First-principles data

zirconium telluride ZrTe2 [C2/m, No. 12], (001) surface, slab thickness = 14.5 Å | DFT (r2SCAN) | surface formation energy 0.85 J m-2
GaAl2P3 [C2221], (110) surface, 5.2 Å film | DFT (r2SCAN) | surface formation energy 1.15 J m-2
intermetallic TaW5Mo6 [Immm, No. 71], (001) surface, slab thickness = 6.7 Å | EAM (force field) | surface formation energy 2.38 J m-2
intermetallic Sr2MgIn2 [P4/mbm, No. 127], (100) surface, slab thickness = 11.9 Å | DFT-PBEsol | surface formation energy 0.66 J m-2
Ti2GaN [P63/mmc], (10-10) surface, 12.9 Å film | DFT-PBEsol | surface formation energy 2.77 J m-2
scandium zinc nitride Sc3ZnN [Cmcm, No. 63], (110) surface, slab thickness = 9.4 Å | DFT-PBEsol | surface formation energy 1.54 J m-2
zirconium titanium chromium nitride Zr2Ti2CrN5 [I4mm, No. 107], (110) surface, slab thickness = 6.6 Å | DFT-PBEsol (remark: not the ground state) | surface formation energy 1.30 J m-2
LaTlSeTe [R3m, No. 160], (11-20) surface, slab thickness = 6.7 Å | DFT (LDA) (remark: doubtful: it includes the strain energy of another functional's geometry) | surface formation energy 0.66 J m-2